- CaICl (P3m1): the Bethe-Salpeter equation (on r²SCAN's bands) E_b^BSE (lowest singlet exciton) 1.119 eV, energy offset ΔE of the lowest optically bright exciton from the lowest singlet state 1 meV, total oscillator strength density of the lowest-lying bright exciton 3.14 per nm³, singlet–triplet energy gap ΔE_ST 208.9 meV
- zircon-type BiVO₄: the Bethe-Salpeter equation (on r²SCAN's bands) E_b^BSE (lowest singlet exciton) 0.425 eV, energy offset ΔE of the lowest optically bright exciton from the lowest singlet state 0.000 meV, total oscillator strength density of the lowest-lying bright exciton 2.34 per nm³, oscillator strength f of the lowest-energy bright exciton, maximized over light polarization 7.0 per nm³, singlet–triplet energy gap ΔE_ST 91.4 meV
- Na2Al4O7 (P-31m), gap: G0W0: the Bethe-Salpeter equation (on r²SCAN's bands) E_b^BSE (lowest singlet exciton) 0.664 eV, energy offset ΔE of the lowest optically bright exciton from the lowest singlet state 0.000 meV, E(first non-dark singlet) − E(S_1) 0.000 meV, total oscillator strength density of the lowest-lying bright exciton 0.44 per nm³, oscillator strength f of the lowest-energy bright exciton, maximized over light polarization 0.7 per nm³
- KAgCrO₄ (Cmcm): the Bethe-Salpeter equation (on r²SCAN's bands) E_b^BSE (lowest singlet exciton) 0.705 eV, energy offset ΔE of the lowest optically bright exciton from the lowest singlet state 0.000 meV, E(first non-dark singlet) − E(S_1) 0.000 meV, total oscillator strength density of the lowest-lying bright exciton 0.18 per nm³, oscillator strength f of the lowest-energy bright exciton, maximized over light polarization 0.5 per nm³, singlet–triplet energy gap ΔE_ST 200.1 meV
- RbZnSF (P6₃mc): the Bethe-Salpeter equation (on r²SCAN's bands) E_b^BSE (lowest singlet exciton) 0.362 eV, energy offset ΔE of the lowest optically bright exciton from the lowest singlet state 0.000 meV, E(first non-dark singlet) − E(S_1) 0.000 meV, singlet–triplet energy gap ΔE_ST 48.4 meV
- K3(BH4)2Cl (P-3m1): the Bethe-Salpeter equation (on r²SCAN's bands) E_b^BSE (lowest singlet exciton) 1.797 eV, energy offset ΔE of the lowest optically bright exciton from the lowest singlet state 0.000 meV, total oscillator strength density of the lowest-lying bright exciton 3.22 per nm³, oscillator strength f of the lowest-energy bright exciton, maximized over light polarization 4.8 per nm³, singlet–triplet energy gap ΔE_ST 248.8 meV
- Ca4N2S (Fd-3m), gap: G0W0: the Bethe-Salpeter equation (on r²SCAN's bands) E_b^BSE (lowest singlet exciton) 0.429 eV, E(first non-dark singlet) − E(S_1) 0.000 meV, singlet–triplet energy gap ΔE_ST 74.1 meV
- KLiTiS3 (C2/c): the Bethe-Salpeter equation (on r²SCAN's bands) E_b^BSE (lowest singlet exciton) 0.361 eV, energy offset ΔE of the lowest optically bright exciton from the lowest singlet state 0.000 meV, E(first non-dark singlet) − E(S_1) 0.000 meV, total oscillator strength density of the lowest-lying bright exciton 0.84 per nm³, oscillator strength f of the lowest-energy bright exciton, maximized over light polarization 2.5 per nm³, singlet–triplet energy gap ΔE_ST 64.2 meV